r2SCAN+rVV10 run on a-SiCN:H (39 at.% H, Si₃₆N₂₂C₂₈H₅₄), reaction Si-H + HBr → Si-Br + H2 of one molecule with one Si-H bond, at one 1.49 Å bond picked as typical, with the attacked Si bonded to 2 H and 2 C, and the leaving H to 1 Si, at the transition state (remark: the glass is a bond-switching model) finished: partial charge of the attacked silicon from Bader analysis = 2.64 e, q_Bader(leaving H) = -0.21 e, atoms-in-molecules (AIM) net charge of the molecule's bromine = -0.64 e, transferred-H Bader charge = 0.12 e